Computed values

PBEsol on r²SCAN geometries predicts that one impact of a neutral 5 eV Cl atom on chlorine-terminated silicon (100) in the 2×1 reconstruction (one Cl at each end of every dimer) (impinging normally, impact parameters 1.91 Å (Si, 1.2 Å below the top) and 0.14 Å (Si, 2.5 Å below the top), slab 0 K) (remark: not checked against measurements; one trajectory, not a mean) has a residual energy change of the relaxed slab with the Cl and everything it emitted, at rest, versus the pristine slab and the isolated projectile of -1.74 eV.